Computed values

Calculations on orthorhombic silver indium diselenide [Pmn21] with LAK yield a DOS within ~0.4 eV of EF of 0.054 states/eV per atom. Calculations on trigonal C1 Ti1 V1 [P-3m1] (2 + 2 superlattice) with HSE06 yield a DOS within ~0.4 eV of EF of 0.466 states/eV per atom. With r2SCAN+rVV10, we obtain for hexagonal molybdenum monoarsenide [P-6m2] a DOS within ~0.4 eV of EF of 0.439 states/eV per atom. Calculations on monoclinic Al1 Ga2 N3 Zr6 [C2/m] with r2SCAN+D3(BJ)-ATM+SOC yield a DOS within ~0.4 eV of EF of 0.355 states/eV per atom. Calculations on orthorhombic Cd1 Cu2 Ge1 Se2 Te2 [Fmm2] with LDA yield a DOS within ~0.4 eV of EF of 0.157 states/eV per atom. Calculations on orthorhombic Pb3 Si5 [Pmm2] with r2SCAN yield a DOS within ~0.4 eV of EF of 0.227 states/eV per atom and a maximum zone-centre phonon frequency ω_max of the modelled cell of 449.0 cm⁻¹. With HSE06, we obtain for TaNbCo4Al6 [I4/mmm] (+0.5% biaxial strain in the (100) plane) a DOS within ~0.4 eV of EF of 0.315 states/eV per atom, an elastic strain energy of 0.605 meV atom⁻¹ and a mean biaxial stress (tension positive) of 1.555 GPa. With HSE06, we obtain for WTa5C6 [C222] a DOS within ~0.4 eV of EF of 0.301 states/eV per atom. Calculations on hexagonal Ag8 Ca2 Hg1 Zn1 [P-6m2] with HSE06 yield a DOS within ~0.4 eV of EF of 0.327 states/eV per atom. With N12, we obtain for CrMoRu [Imma] a DOS within ~0.4 eV of EF of 0.837 states/eV per atom, a maximum zone-centre phonon frequency ω_max of the modelled cell of 407.5 cm⁻¹ and an energy of mixing ΔE_mix (reference states: Cr2Ru and Mo2Ru, both in space group Fd-3m) of 25.48 meV atom⁻¹. Calculations on tetragonal Al3 Ge3 Ni4 Ta2 [I4/mmm] with LDA yield a DOS within ~0.4 eV of EF of 0.341 states/eV per atom. Calculations on Mn2RuAl3 [P4/mmm] with LDA (VWN) yield a DOS within ~0.4 eV of EF of 0.854 states/eV per atom, a spin polarization near EF of -57.97 % and a maximum local spin moment of 2.165 μB.